{"formula": "bare W(110)", "case": "C atom (in C4O4W; bonded to O and W, and to 3 W of the surface; one of 2 alike) of the adsorbed product of the step W(CO)5* → W(CO)4* + CO* (earlier: W(CO)6 dissociates at its bond to CO), coverage 0.88 per nm²", "xc": "r2SCAN+rVV10", "remark": "the product may have lower forms", "bond length C-O [Å]": 1.39, "bond length C-W [Å]": 2.11, "shortest bond length C-W (to the surface) [Å]": 2.12, "longest bond length C-W (to the surface) [Å]": 2.28, "height above the adsorbate-free surface's top heavy atom [Å]": 1.4}
{"formula": "Ta interstitial in a-Si2N2O", "case": "defect charge +2, energetically preferred site of each cell, arithmetic mean over cells", "xc": "r2SCAN", "remark": "a learned potential made the glass; the guest binds to a flaw of the glass in some cells", "Bader charge of Ta [e]": 1.97, "net spin moment [μB]": 1}